Formula; Space group; Method; D(E) averaged from about 0.2 eV below to about 0.2 eV above EF [states/eV per atom]; Hill-averaged shear modulus GH [GPa]; E_Hill [GPa]; Poisson's ratio from the Hill-averaged bulk and shear moduli; Longitudinal wave speed cL in a polycrystal [km/s]; Shear sound speed (polycrystalline) [km/s]
Ge1 Ir1 Pt1 Si1; Pmc2_1; DFT (PBEsol); 0.145; 89.98; 233.4; 0.297; 4.828; 2.594